Calculated properties

transition-state theory on HSE06-D3(BJ)//r²SCAN+rVV10 predicts that the reaction OH* + APTES → C9H22NO3Si* + H2O (APTES = (3-aminopropyl)triethoxysilane) on amorphous SiO2 with 4.1 OH per nm² (1.45 nm² cell, gas at 10 Pa) (remark: r2SCAN+rVV10 missed its lab check on sticking probabilities; a lower path may exist; one patch of a glass that a learned potential made; the slab has a lower form; with estimated vibrations) has a log10 of the rate constant from the adsorbed state in s⁻¹ at 250 °C of -4.0. transition-state theory on optB88-vdW//r²SCAN+rVV10 predicts that the reaction Ru(dmbd)(CO)3 → Ru(dmbd)(CO)3* (between the inhibitors; Ru(dmbd)(CO)3 = tricarbonyl(2,3-dimethylbutadiene)ruthenium) at a full inhibitor layer of (dimethylamino)trimethylsilane (bound by SiMe3(NMe2) → SiC5H14N* + ½ H2; 1.9 per nm²) on bare Ru(0001) (1.57 nm² cell, gas at 10 Pa) (remark: not checked against measurements; from a constrained structure, not a true saddle; the inhibitors move aside, over an unknown barrier; the top may be a constrained point on the way into the layer; with estimated vibrations) has a log10 of the rate constant from the adsorbed state in s⁻¹ at 250 °C of 1.3. transition-state theory on rev-vdW-DF2//r²SCAN+rVV10 gives the reaction N-H* + Ru(tmm)(CO)3 → N-Ru(CO)3(tmm·H)* (Ru(tmm)(CO)3 = tricarbonyl(trimethylenemethane)ruthenium) at a full inhibitor layer of CF3COOH (bound by CF3COOH + NH2* → C2O2F3* + NH3; 3.4 per nm²) on a-Si<sub>3</sub>N<sub>4</sub> with 4.3 NH<sub>2</sub>/nm² and 4.3 NH/nm² (1.16 nm² periodic slab, gas held at 10 Pa) (remark: not checked against measurements; from a constrained structure, not a true saddle; its edge-sharing tetrahedra may be unusually reactive; one patch of a glass that a learned potential made; the slab has a lower form; the true top may be higher; with estimated vibrations) a log10 of the rate constant from the adsorbed state in s⁻¹ at 250 °C of -8.0. transition-state theory on rev-vdW-DF2//r²SCAN+rVV10 predicts that the reaction [C6H13S]* + HfCp(NMe2)3 → NMe2* + [C6H13S]Hf(C5H5)(NMe2)2 (HfCp(NMe2)3 = (cyclopentadienyl)tris(dimethylamido)hafnium) at a full inhibitor layer of hexanethiol (bound by HexSH → C6H13S* + ½ H2; 6.1 per nm²), less one molecule per cell, on bare W(110) (1.48 nm² cell, gas at 10 Pa) (remark: not checked against measurements; from a constrained structure, not a true saddle; the reference layer relaxed to a lower form; with estimated vibrations) has a log10 of the rate constant from the adsorbed state in s⁻¹ at 250 °C of -64.5. transition-state theory on rev-vdW-DF2//r²SCAN+rVV10 predicts that the reaction SiMe3Cl → SiC3H9* + Cl* (SiMe3Cl = chlorotrimethylsilane) on amorphous Al2O3 with 7.2 OH per nm² (1.11 nm² cell, gas at 10 Pa) (remark: this method missed its lab check on sticking probabilities; one patch of a glass that a learned potential made; the slab has a lower form; with estimated vibrations) has a log10 of the rate constant from the adsorbed state in s⁻¹ at 250 °C of 3.0.